Calculated properties

ωB97M-V/SMD//B3LYP-D4 with no outer waters predicts that the aqueous conversion of [In(C2H4NO2)(H2O)4]²⁺ (octahedral, singlet, ligand bound by 1 amine N and 1 carboxyl O) to [In(C2H5NO2)(OH)(H2O)4]²⁺ (octahedral, singlet, ligand bound by 1 carboxyl O, protonated at amine N) (balanced by liquid water; ligand, in any protonation state: glycinate) (remark: not checked against measurements) has a ΔG° at 25 °C of 16.0 kJ/mol. B2GP-PLYP-D3(BJ)//ωB97X-D3(BJ) gives the gas-phase ion-pair formation e⁻ + As(OEt)2 → As(OEt)⁻ + OEt⁺ (rearranged) + e⁻ (remark: not checked against measurements) a thermochemical threshold at 0 K of 8.51 eV. PBEsol ΔSCF on r2SCAN+rVV10 geometries predicts that an O atom (bonded to C and Zr; one of 4 alike) of gaseous tetraethoxozirconium (Zr(OEt)4) (isolated gas-phase molecule) (remark: its lab check passed, but lacked some of these elements) has an O 1s BE (vs. E_vac, one-point calibration to experiment) of 536.61 eV and an O 1s binding energy shift relative to O bonded to 2 H in gas-phase H2O of -3.29 eV. RPBE//r2SCAN+rVV10 predicts that the reaction H2(g) + Cl* → H* + HCl(g) (exchange with a surface group; the two bonds swap partners) at a surface Si atom on Cl-terminated Si0.75Ge0.25(001)-(2×1), pseudomorphically strained to Si (−1.0%) (periodic surface cell, 2.36 nm²) (remark: not checked against measurements; one random arrangement of the alloy) has an activation barrier relative to the adsorbed state of 2.32 eV, an apparent barrier referenced to separated reactants of 2.33 eV and an Eb,rev referenced to the adsorbed products of 1.82 eV.